Computed values

Within PBEsol, orthorhombic VWCN in Amm2, no. 38 is found to have an elastic Debye temperature of 759.5 K.
MgCd2ZnS4 in R3m was studied in HSE03, where its elastic Debye temperature equals 273.7 K.
monoclinic BaZrSi2O7 in C2, no. 5 was studied in PBEsol, where its elastic Debye temperature equals 504.1 K.
Within PBEsol, tetragonal Mg2SnSe4 in I-42m, no. 121 is found to have an elastic Debye temperature of 178.0 K.
orthorhombic Ga5NP3As in Imm2, no. 44 was studied in GFN1-xTB (tight binding), where its elastic Debye temperature equals 354.2 K.
hexagonal RuRh in P-6m2, no. 187 was studied in PBEsol, where its elastic Debye temperature equals 494.8 K.
cubic ScHfIrCu in F-43m, no. 216 was studied in PBEsol, where its elastic Debye temperature equals 271.9 K.
monoclinic Sn3Ge2Si7 in Cm, no. 8 was studied in PET-OMat-S (machine-learned potential), where its elastic Debye temperature equals 352.0 K.
Within SG4, monoclinic AlB3P3As in Pm, no. 6 is found to have an elastic Debye temperature of 694.5 K.
Within HSE06, orthorhombic ZrIrPtAu in Pmmm, no. 47 is found to have an elastic Debye temperature of 329.2 K.
Sc2SnP in R-3m was studied in HISS, where its elastic Debye temperature equals 377.3 K.
Within B3LYP, monoclinic Sr4AsSe2I in P2/m, no. 10 is found to have an elastic Debye temperature of 231.6 K.
Within PBEsol, tetragonal Li2GaBS4 in I-4, no. 82 is found to have an elastic Debye temperature of 410.5 K.
Within PBEsol, rhombohedral ScCdInO4 in R3m, no. 160 is found to have an elastic Debye temperature of 347.5 K.
orthorhombic Ra3BaO4 in Cmmm, no. 65 was studied in PBEsol, where its elastic Debye temperature equals 238.7 K.
Within PBEsol, Sc3AsS2 in Immm is found to have an elastic Debye temperature of 482.7 K.